| crystal | symmetry | system | functional | remark | result |
|---|---|---|---|---|---|
| Al0.75Sc0.25N (wurtzite), Ga content 16.7% of cation sites | - | (0001) thin film, -2% epitaxial strain, one Al28Sc12Ga8N48 SQS supercell, lowest unconstrained path found for ferroelectric switching of 48 f.u. | PBEsol | not checked against measurements | ferroelectric switching energy barrier 84.9 meV per formula unit |
| gaseous WF3(NH2)⁻ | - | doublet, anion of: amidotrifluorotungsten | ωB97X-D3(BJ) | - | highest fluorine atomic spin population (Hirshfeld) 0.06; Hirshfeld-integrated spin density on the amide (NH2) ligand 0.03 |
| perovskite BaZrO3 with 4 Ca for Ba in 8 formula units | - | one quasi-random cell, stress-free | PBEsol | not checked against measurements; the perovskite cell's tilts and polarity may come from its cation order | E − 0.5 E(perovskite BaZrO3) − 0.5 E(perovskite CaZrO3) 168.5 meV per formula unit |
| ordered Hf0.5Zr0.5O2 | Cmmm, #65 | As_i, at the chemical-potential limit giving the lowest formation energy, Δμ(As) = 0 eV (elemental reference) | r²SCAN with HSE06 band edges | a lower state may be missing; the guest may have taken a host atom's site; not checked against measurements | defect formation energy at the valence band maximum (q = +3) -4.51 eV; formation energy (EF = Eg/2) 3.44 eV |